First-principles data

With HSE06 (on a learned potential's structures, which DFT didn't relax again where its forces were small, with any size correction from that potential's own relaxations, and in HSE06's lattice), we obtain for Mg2NbN3 (C2/c) a HSE06 migration barrier of interstitial Cu along the lowest-energy path of 0.108 eV.
With HSE06 (on a learned potential's structures, which DFT didn't relax again where its forces were small, with any size correction from that potential's own relaxations, and in HSE06's lattice), we obtain for Ga4ZrO8 (C2/m) a HSE06 migration barrier of interstitial Cu along the lowest-energy path of 0.146 eV.
Calculations on rhombohedral ZrMgO3 (No. 148) (ion: Cu, by: interstitial, directions: 1) with HSE06 (on a learned potential's structures, which DFT didn't relax again where its forces were small, with any size correction from that potential's own relaxations, and in HSE06's lattice) yield a HSE06 migration barrier of interstitial Cu along the lowest-energy path of 1.363 eV.
Calculations on monoclinic FePO4 (P21/c) with HSE06 (on a learned potential's structures, which DFT didn't relax again where its forces were small, with any size correction from that potential's own relaxations, and in HSE06's lattice) yield a HSE06 migration barrier of interstitial Cu along the lowest-energy path of 0.366 eV.
Calculations on tetragonal Mo2Ba3O7 (No. 139) with a search for hops corrected in HSE06 (with a learned potential, which alone relaxed some or all structures) yield a HSE06 migration barrier of interstitial Cu along the lowest-energy path of 0.159 eV.
With a search for hops corrected in HSE06 (with a learned potential, which alone relaxed some or all structures), we obtain for rhombohedral MoV3O6 (No. 146) (ion: Cu, by: interstitial, directions: 1) a HSE06 migration barrier of interstitial Cu along the lowest-energy path of 2.758 eV.
With HSE06 (on a learned potential's structures, which DFT didn't relax again where its forces were small, with any size correction from that potential's own relaxations, and in HSE06's lattice), we obtain for melilite-type MnBa2Si2O7 (remark: here with no correction for the supercell's size) a HSE06 migration barrier of interstitial Cu along the lowest-energy path of 0.554 eV.
Calculations on monoclinic Gd2SiO5 (No. 14) with a search for hops corrected in HSE06 (with a learned potential, which alone relaxed some or all structures) yield a HSE06 migration barrier of interstitial Cu along the lowest-energy path of 0.818 eV.